Task: estimate the LDA result for PbO [Pmn21].
Answer: lowest optical phonon frequency at Γ (imaginary shown as negative) 58.83 cm-1

Q: What does PBEsol give for LiSbF6 [R-3]?
A: The lowest optical phonon frequency at Γ (imaginary shown as negative) is 87.32 cm-1, the orientationally averaged electronic relative permittivity εr,∞ is 2.076, the directionally averaged long-wavelength refractive index is 1.441 and the optical anisotropy Δn (ne − no) is 0.001.

Task: estimate the PBEsol result for a 2D form of WTe2 (+2% equibiaxial in-plane strain) (remark: without LO-TO splitting).
Answer: highest optical phonon frequency at Γ 245 cm-1

Q: What does PBE+U give for Mn4LaMg3O12 [Im-3]?
A: The average volume per atom is 10.4 Å³ per atom.

Task: estimate the PBE result for NiFeB [Fmmm] (biaxially strained by -1% in the (010) plane).
Answer: lattice constant a 4.170 angstrom, unit cell dimension b 7.106 angstrom, c-axis length 7.161 angstrom, D_calc 7.846 g/cm^3, mean nearest-neighbour distance 2.127 angstrom and shortest bond length from Ni to its first coordination sphere 2.142 angstrom

Task: estimate the r²SCAN result for Ga4Na4SSe7 [P3m1] (remark: doubtful: it includes the strain energy of another functional's geometry).
Answer: E_f -0.19 eV/atom

Task: estimate the r²SCAN result for CsCl-type SnSb.
Answer: D_calc 7.410 g/cm^3, mean nearest-neighbour distance 3.271 angstrom, lattice constant a 3.777 angstrom and mean distance between the tin site and the 8 closest atoms 3.271 angstrom
Experimentally, SnSb (B1, Fm-3m) has a density of 6.94 g/cm³.

Q: What does PET-OMat-S (machine-learned potential) give for Li2FeTe2 [P-4m2] (remark: not the ground state)?
A: The bulk modulus B is 25 GPa.

Task: estimate the AM05 result for HfBi2MgO6 [R3].
Answer: electron effective mass m* 0.70 m₀

Q: What does PBE give for Zn4Hg4S3Te5 [P3m1] (remark: doubtful: it includes the strain energy of another functional's geometry)?
A: The E_f is -0.31 eV/atom.

Q: What does HSE06 give for WS3 [P4/ncc]?
A: The calculated minimum direct energy gap is 1.420 eV.

Q: What does PBE+D3(BJ) give for MgSe2O5 [C2/c]?
A: The hole effective mass mh* harmonically averaged over directions is 1.946 m₀.

Task: estimate the r²SCAN result for cristobalite SiO2 [P41212].
Answer: total-energy difference E − E_P6222 -2.01 meV/atom

Task: estimate the PW91 result for NbNiGe2Si2 [F222].
Answer: near-Fermi-level density of states (DOS, window half-width ≈ 0.2 eV) 0.661 states/eV per atom

Q: What does PET-OMAD-S (machine-learned potential) give for 3C-SiC?
A: The bulk modulus B is 213 GPa.
In the lab, it shows a bulk modulus of 227 GPa (3C, Raman).

Task: estimate the PBE result for AuPtSi2 [P21/m].
Answer: average volume per atom 17.1 Å³ per atom

Task: estimate the r²SCAN result for a 2D form of ZrTe2.
Answer: near-Fermi-level density of states (DOS, window half-width ≈ 0.2 eV) 0.232 states/eV per atom

Task: estimate the PBE result for zinc-blende Si0.5Ge0.5 [F-43m].
Answer: bulk modulus B 74 GPa

Q: What does PBEsol give for MnVP2 [Pmn21] (-2% uniaxial strain along [100])?
A: The maximum distance from V to its first-shell neighbors is 2.383 angstrom and the average strain perpendicular to the loading direction is 0.490 %.

Q: What does PBEsol give for ordered In0.4Ga0.6As [R3m] (biaxially strained by -0.75% in the (0001) plane)?
A: The average volume per atom is 24.6 Å³ per atom.

Q: What does PBEsol give for PbCuF6 [P-1]?
A: The D_calc is 5.419 g/cm^3, the mean nearest-neighbour distance is 1.974 angstrom, the lattice constant a is 5.356 angstrom, the unit cell dimension b is 5.366 angstrom, the c-axis length is 5.597 angstrom and the mean distance between the lead site and the 6 closest atoms is 2.115 angstrom.

Q: What does PET-OMAD-S (machine-learned potential) give for Sn2Ag [P6/mmm]?
A: The average volume per atom is 23.3 Å³ per atom.

Q: What does r²SCAN give for WV [Pm-3m] (remark: doubtful: it includes the strain energy of another functional's geometry)?
A: The E_f is -0.07 eV/atom.

Task: estimate the PBE result for Pd3Ag3Sn2 [Pm].
Answer: near-Fermi-level density of states (DOS, window half-width ≈ 0.2 eV) 0.446 states/eV per atom